DFT results

Task: estimate the PET-OMAD-S (machine-learned potential) result for Cu2Se3Si [Cm] (ordered Cm structure with 56% unlike-atom pairs).
Answer: total-energy difference E − E(ordered Imm2) 0.000 meV atom⁻¹

Task: estimate the TPSS result for LaYAl2O6 [Pmma] (Pmma order with 67% unlike pairs) (remark: doubtful: it includes the strain energy of another functional's geometry).
Answer: total-energy difference E − E(ordered Imm2) 3.238 meV atom⁻¹

Task: estimate the LDA result for Cd3S2Te [Cm] (P1 ordered phase) (remark: doubtful: it includes the strain energy of another functional's geometry).
Answer: total-energy difference E − E(ordered Imm2) 16.08 meV atom⁻¹

Task: estimate the rSCAN result for BCsF2H2 [P-4m2] (ordered Pmm2 structure with 67% unlike-atom pairs) (remark: doubtful: it includes the strain energy of another functional's geometry).
Answer: total-energy difference E − E(ordered Imm2) 4.235 meV atom⁻¹

Q: What does HISS give for AsCd2CsRbSb [P4mm] (remark: doubtful: it includes the strain energy of another functional's geometry)?
A: The total-energy difference E − E(ordered Imm2) is 5.597 meV atom⁻¹.